monoclinic Cu₂ZnGeTe₂S₂ (C2) by HSE06 => calculated smallest valence-to-conduction band separation at the same k-point 1.02 eV
Hg3GeO4 (P1) by HSE06 => calculated smallest valence-to-conduction band separation at the same k-point 3.51 eV, calculated electronic band gap Eg with SOC included 3.04 eV
monoclinic Cu₂CdSiTe₂S₂ (C2) by HSE06 => calculated smallest valence-to-conduction band separation at the same k-point 1.66 eV, calculated electronic band gap Eg with SOC included 1.58 eV, density 5.18 g cm⁻³, E_compound − E_competing phases 54 meV atom⁻¹
cubic GdRhTe (F4̄3m) by HSE06 => calculated smallest valence-to-conduction band separation at the same k-point 0.98 eV
rhombohedral Sb₃AsTe₃ (R3m) by HSE06 => calculated smallest valence-to-conduction band separation at the same k-point 0.08 eV, calculated electronic band gap Eg with SOC included 0.12 eV
Mg3ZnS4 (Pmn21) by HSE06 => calculated smallest valence-to-conduction band separation at the same k-point 4.25 eV
hexagonal SrNiO₃ (P6₃22) by r2SCAN+U => calculated smallest valence-to-conduction band separation at the same k-point 2.08 eV
CsAuSiSe3 (C2/m) by HSE06 => calculated smallest valence-to-conduction band separation at the same k-point 2.55 eV, calculated electronic band gap Eg with SOC included 2.30 eV
monoclinic ordered AgIn₀.₅Ga₀.₅TeSe (C2) by HSE06+D3 => calculated smallest valence-to-conduction band separation at the same k-point 1.24 eV, calculated electronic band gap Eg with SOC included 1.06 eV, density 6.03 g cm⁻³, E_compound − E_competing phases 26 meV atom⁻¹
tetragonal ErBi₂O₄Cl (P4/mmm) by HSE06 (remark: 4f levels left out) => calculated smallest valence-to-conduction band separation at the same k-point 2.85 eV, calculated electronic band gap Eg with SOC included 2.30 eV
Hg2CdZnS4 (I-42m) by HSE06 => calculated smallest valence-to-conduction band separation at the same k-point 1.40 eV
BaMg2F6 (P4/mmm) by HSE06 => calculated smallest valence-to-conduction band separation at the same k-point 9.53 eV